Calculated properties

SevenNet-0+D3(BJ) (machine-learned potential) predicts that a neutral interstitial copper atom in InTe [P-6m2] (32-atom cell, Te-rich) has a formation energy of 0.7 eV. revPBE gives a neutral O vacancy (site 2 of 2) in HfZrSi2O8 [I-4m2] (36-atom cell, from the pure elements) (remark: doubtful: it includes the strain energy of another functional's geometry) a formation energy of 5.3 eV. SevenNet-0 (machine-learned potential) gives a neutral interstitial fluorine atom in ordered Na$_{0.5}$Li$_{1.5}$S [Fd-3m] (24-atom cell, from the pure elements) a formation energy of -2.4 eV. GGA-PBEsol gives a neutral vacancy on the iodine sublattice in La$_2$Al$_2$I [P6$_3$/mmc] (30-atom cell, from the pure elements) a formation energy of 4.0 eV.